Simulation summary

## Cd₅S₈Zn₃ (Pm, #6)
PBEsol results
direction-averaged hole mass mh (harmonic mean): 0.361 m0
formation energy referenced to the R3m phases of CdS and ZnS: 15.40 meV/atom

## Ta2Se (P4/nmm)
r2SCAN results
mean density of states in a window of roughly ±0.4 eV centred on EF: 0.561 states/eV per atom

## 3C-CSi (F4̄3m, #216), Nb_Si, substituted fraction x = 1/27
PBEsol results
remark: doubtful
cell spin magnetic moment: 0.288 Bohr magnetons
maximum site-projected spin moment: 0.015 Bohr magnetons

## ThCr2Si2-type RbCo2Se2 (I4/mmm), (101) surface, 11.0 Å film
r2SCAN results
surface energy σ: 0.42 J m-2